According to AM05, ordered Ga$_{0.5}$Al$_{0.5}$As [#156] has a minimum optical phonon frequency ω$_{min}$ at the Γ point (imaginary modes negative) of 63.84 cm^-1. According to DFT-LDA, ordered PbGe$_{0.5}$Si$_{2.5}$ [#8] has a minimum optical phonon frequency ω$_{min}$ at the Γ point (imaginary modes negative) of 41.09 cm^-1. At the GGA-PBE level, AlGaNP [#156] (ε$_{biax}$ = -0.8% in the (0001) plane) shows a minimum optical phonon frequency ω$_{min}$ at the Γ point (imaginary modes negative) of 75.05 cm^-1. According to SevenNet-0 (machine-learned potential), Al$_2$BiLuO$_6$ [#123] has a minimum optical phonon frequency ω$_{min}$ at the Γ point (imaginary modes negative) of -240.9 cm^-1. According to PBE+D4, InTe [#160] has a minimum optical phonon frequency ω$_{min}$ at the Γ point (imaginary modes negative) of 31.43 cm^-1. At the GGA-PBE level, CdMgPCl [#25] shows a minimum optical phonon frequency ω$_{min}$ at the Γ point (imaginary modes negative) of 53.03 cm^-1. According to GFN1-xTB (tight binding), ordered In$_{0.5}$Al$_{0.5}$P [#115] (-3% strain along [001], no Poisson relaxation) has a minimum optical phonon frequency ω$_{min}$ at the Γ point (imaginary modes negative) of 58.00 cm^-1. According to PET-OMAD-S (machine-learned potential), a sheet of WSSe (+2.4% biaxial strain in its plane) has a minimum optical phonon frequency ω$_{min}$ at the Γ point (imaginary modes negative) of 193.7 cm^-1. At the GGA-PBEsol level, Zr$_2$SrPbO$_6$ [#65] shows a minimum optical phonon frequency ω$_{min}$ at the Γ point (imaginary modes negative) of -86.20 cm^-1. At the MACE-MPA-0 (machine-learned potential) level, ordered Ta$_{0.5}$Nb$_{0.5}$C [#8] shows a minimum optical phonon frequency ω$_{min}$ at the Γ point (imaginary modes negative) of 102.3 cm^-1. According to PET-OMat-S+D3(BJ) (machine-learned potential), ZnSiN2 [R3m] (+1.2% biaxial strain in the (0001) plane) has a minimum optical phonon frequency ω$_{min}$ at the Γ point (imaginary modes negative) of 173.6 cm^-1. At the GGA-PBE level, Zn$_4$Mg$_2$SSe$_5$ [#156] shows a minimum optical phonon frequency ω$_{min}$ at the Γ point (imaginary modes negative) of 29.75 cm^-1 and a mean electronic dielectric constant ε$_∞$ of 6.072. At the PET-OMat-S (machine-learned potential) level, PdAg$_2$O$_2$ [#71] (at p = 8 GPa) shows a minimum optical phonon frequency ω$_{min}$ at the Γ point (imaginary modes negative) of 28.47 cm^-1. According to GGA-PBE, OsCa$_2$H$_6$ [#225] has a minimum optical phonon frequency ω$_{min}$ at the Γ point (imaginary modes negative) of 163.6 cm^-1. At the rev-vdW-DF2 level, RuBi2 [Pnnm] shows a minimum optical phonon frequency ω$_{min}$ at the Γ point (imaginary modes negative) of 59.56 cm^-1. According to PET-OMAD-S (machine-learned potential), ZrHfCN [#123] has a minimum optical phonon frequency ω$_{min}$ at the Γ point (imaginary modes negative) of 179.8 cm^-1. According to PET-OMat-S+D3(BJ) (machine-learned potential), ordered Mg$_{0.25}$Cd$_{0.5}$Zn$_{0.25}$Te [#156] has a minimum optical phonon frequency ω$_{min}$ at the Γ point (imaginary modes negative) of 22.24 cm^-1. According to PET-OMat-S (machine-learned potential), Hg$_5$CdTe$_6$ [#6] has a minimum optical phonon frequency ω$_{min}$ at the Γ point (imaginary modes negative) of 24.38 cm^-1. At the GGA-PBEsol level, monoclinic KO$_3$Cl (sheared by +1.5% between the [100] and [010] axes) shows a minimum optical phonon frequency ω$_{min}$ at the Γ point (imaginary modes negative) of 51.92 cm^-1, a mean electronic dielectric constant ε$_∞$ of 2.313 and a long-wavelength refractive index n$_∞$ averaged over polarisation directions of 1.521. Measurements on unstrained KO3Cl (monoclinic, P21/m) find a refractive index of 1.409 (at 589 nm, lower of two listed indices). According to PBE+D3, BC$_2$N [#25] has a minimum optical phonon frequency ω$_{min}$ at the Γ point (imaginary modes negative) of 703.5 cm^-1 and a mean electronic dielectric constant ε$_∞$ of 5.728. At the GFN1-xTB (tight binding) level, fluorite-type NiSi$_2$ (uniaxial strain ∥ [001]: -2.4%) shows a minimum optical phonon frequency ω$_{min}$ at the Γ point (imaginary modes negative) of 164.6 cm^-1. According to GGA-PBE, a 2D sheet of CuI has a minimum optical phonon frequency ω$_{min}$ at the Γ point (imaginary modes negative) of 24.94 cm^-1. According to GFN1-xTB (tight binding), VW$_3$S$_8$ [#25] has a minimum optical phonon frequency ω$_{min}$ at the Γ point (imaginary modes negative) of 20.10 cm^-1. At the r²SCAN level, ordered Cd$_{0.5}$Zn$_{0.5}$Se [#156] shows a minimum optical phonon frequency ω$_{min}$ at the Γ point (imaginary modes negative) of 42.51 cm^-1.